Computed values

HSE06 run on Si7Sn (space group P-43m, No. 215), +0.5% biaxial strain in the (001) plane finished: theoretical energy gap = 0.74 eV
PBEsol run on CuMnSb (space group I-4m2), +1.5% biaxial strain in the (110) plane finished: lattice parameter a = 4.234 angstrom, lattice parameter c = 6.027 angstrom, crystallographic density Dx = 7.387 g/cm^3, nearest-neighbor distance averaged over all atoms = 2.599 angstrom, minimum distance from Cu to its nearest neighbors = 2.599 angstrom, maximum first-shell bond length around copper = 2.599 angstrom